First-principles data

Crystal & Case & Theory & Remark & Initial-state O 1s binding-energy shift (relative to its element's mean in the defect-free film) [eV] & Initial-state O 1s binding-energy shift (relative to the same atom without the defect) [eV] \\
\hline
amorphous InGaZnO4 (cooled at 3 K/ps) & O atom (bonded to 3 Ga; 3.03 Å from the defect) at an O vacancy (charge 0; the missing O was bonded to 3 In; nearest metals In at 1.7 Å, In at 2.1 Å, In at 2.4 Å, Ga at 2.9 Å and Ga at 3.5 Å) & r2SCAN & not checked against measurements; a learned potential made the glass; with the core hole its sign may differ & 0.06 & 0.23 \\